Simulation summary

When Sn at the Si position (Sn_Si) in ordered BeSiP1.5As0.5 [C2] (1/16 substitution) is calculated with DFT (r2SCAN) (remark: doubtful: the cell isn't fully relaxed), the substitution energy is 0.80 eV.
We ran hybrid DFT (HSE06) on Sn at the In position (Sn_In) (next to 4 Ga and 8 In) in In6GaBi [P4/mmm] (1/24 substitution) (remark: doubtful: the k-mesh, or the interpolation on it, may be too coarse) and found that its substitution energy is 0.44 eV.
When Al at the B position (Al_B) in LiBC4N4 [P-43m] (1/4 substitution) is calculated with SevenNet-0+D3(BJ) (machine-learned potential), the substitution energy is 0.93 eV.
We ran PET-OMat-S (machine-learned potential) on Te at the Br position (Te_Br) (site 1 of 2) in Tl2ReBr6 [C2/m] (1/24 substitution) (remark: not the ground state; doubtful: it includes the strain energy of another functional's geometry) and found that its substitution energy is 1.63 eV.
When Au substituting for Ag (next to 8 Ag and 4 Sn) in Ag5Sn2 [P-1] (1 in 20) is calculated with DFT (r2SCAN), the substitution energy is -0.19 eV.
When Ge at the As position (Ge_As) (site 1 of 2) in Ga4As3Bi [C2] (1/18 substitution) is calculated with DFT (LDA) (remark: doubtful: it includes the strain energy of another functional's geometry), the substitution energy is 0.68 eV.
We ran vdW-DF on As substituting for Ge in La2GeI2 [R-3m] (1 in 7) (remark: doubtful: it includes the strain energy of another functional's geometry) and found that its substitution energy is -1.55 eV.
When Sn at the In position (Sn_In) in ordered Sc0.6In0.2Ga0.2N [R3m] (1/4 substitution) is calculated with hybrid DFT (HSE06) (remark: doubtful: it includes the strain energy of another functional's geometry), the substitution energy is 0.64 eV.